DFT results

crystal & method & remark & result \\
\hline
β-Al0.75Ga1.25O3/β-AlGaO3 on β-AlGaO3(001) & a dielectric-dependent hybrid + spin-orbit coupling & - & conduction-band edge of β-AlGaO₃ above that of β-Al₀.₇₅Ga₁.₂₅O₃ 0.281 eV; computed E_g(β-Al₀.₇₅Ga₁.₂₅O₃) 5.994 eV; computed E_g(β-AlGaO₃) 6.349 eV \\
interface of Sr₀.₅Pb₀.₅Sn₀.₅Ti₀.₅O₃ with PbTiO₃ on a (001) PbTiO₃ substrate & a dielectric-dependent hybrid + spin-orbit coupling & this method failed a lab check: barrier for electrons & conduction-band edge of PbTiO₃ above that of Sr₀.₅Pb₀.₅Sn₀.₅Ti₀.₅O₃ -1.051 eV \\
interface of Cd₀.₅₆₂₅Mg₀.₄₃₇₅S₀.₅Se₀.₅ with InP on a (110) InP substrate & HSE06 + spin-orbit coupling & this method failed a lab check: barrier for electrons & conduction-band edge of InP above that of Cd₀.₅₆₂₅Mg₀.₄₃₇₅S₀.₅Se₀.₅ -0.122 eV \\
interface of CdSe₀.₁₈₇₅Te₀.₈₁₂₅ with MgS₀.₀₆₂₅Te₀.₉₃₇₅ on a (110) MgS₀.₀₆₂₅Te₀.₉₃₇₅ substrate & HSE06 + spin-orbit coupling & - & conduction-band edge of MgS₀.₀₆₂₅Te₀.₉₃₇₅ above that of CdSe₀.₁₈₇₅Te₀.₈₁₂₅ 1.063 eV; valence-band edge of CdSe₀.₁₈₇₅Te₀.₈₁₂₅ above that of MgS₀.₀₆₂₅Te₀.₉₃₇₅ 0.666 eV; computed E_g(CdSe₀.₁₈₇₅Te₀.₈₁₂₅) 1.173 eV; computed E_g(MgS₀.₀₆₂₅Te₀.₉₃₇₅) 2.902 eV \\
Al0.5625Ga0.4375As/Al0.3125Ga0.6875As on GaAs(001) & HSE06 + spin-orbit coupling & - & conduction-band edge of Al₀.₃₁₂₅Ga₀.₆₈₇₅As above that of Al₀.₅₆₂₅Ga₀.₄₃₇₅As -0.092 eV; valence-band edge of Al₀.₅₆₂₅Ga₀.₄₃₇₅As above that of Al₀.₃₁₂₅Ga₀.₆₈₇₅As -0.146 eV; computed E_g(Al₀.₅₆₂₅Ga₀.₄₃₇₅As) 1.956 eV; computed E_g(Al₀.₃₁₂₅Ga₀.₆₈₇₅As) 1.718 eV \\
interface of Al₀.₃₇₅Ga₀.₆₂₅As with Al₀.₆₈₇₅Ga₀.₃₁₂₅As on a (110) GaP₀.₆₈₇₅Sb₀.₃₁₂₅ substrate & HSE06 + spin-orbit coupling & - & conduction-band edge of Al₀.₆₈₇₅Ga₀.₃₁₂₅As above that of Al₀.₃₇₅Ga₀.₆₂₅As -0.052 eV; valence-band edge of Al₀.₃₇₅Ga₀.₆₂₅As above that of Al₀.₆₈₇₅Ga₀.₃₁₂₅As 0.174 eV; computed E_g(Al₀.₃₇₅Ga₀.₆₂₅As) 1.818 eV; computed E_g(Al₀.₆₈₇₅Ga₀.₃₁₂₅As) 1.940 eV \\
interface of In₀.₅₆₂₅Al₀.₄₃₇₅As₀.₇₅P₀.₂₅ with InAs₀.₁₈₇₅P₀.₈₁₂₅ on a (001) InP substrate & HSE06 + spin-orbit coupling & - & conduction-band edge of InAs₀.₁₈₇₅P₀.₈₁₂₅ above that of In₀.₅₆₂₅Al₀.₄₃₇₅As₀.₇₅P₀.₂₅ -0.330 eV; valence-band edge of In₀.₅₆₂₅Al₀.₄₃₇₅As₀.₇₅P₀.₂₅ above that of InAs₀.₁₈₇₅P₀.₈₁₂₅ 0.016 eV; computed E_g(In₀.₅₆₂₅Al₀.₄₃₇₅As₀.₇₅P₀.₂₅) 1.480 eV; computed E_g(InAs₀.₁₈₇₅P₀.₈₁₂₅) 1.166 eV \\
interface of In₀.₆₈₇₅Ga₀.₃₁₂₅P with MgS₀.₅₆₂₅Se₀.₃₇₅Te₀.₀₆₂₅ on a (110) In₀.₆₈₇₅Ga₀.₃₁₂₅P substrate & HSE06 + spin-orbit coupling & this method failed a lab check: barrier for electrons & conduction-band edge of MgS₀.₅₆₂₅Se₀.₃₇₅Te₀.₀₆₂₅ above that of In₀.₆₈₇₅Ga₀.₃₁₂₅P 0.579 eV \\